First-principles data

r2SCAN+SOC run on Ti2W2AlC3 (P63mc, no. 186), substitutional B on the C site (B(C)) (site 1 of 3), dopant: B, 4.17% finished: density of states N(E) averaged over approximately EF ± 0.4 eV = 0.268 states/eV per atom
DFT-LDA run on LaO2(010) (Amm2, no. 38), film thickness 5.6 Å finished: IP = 5.02 eV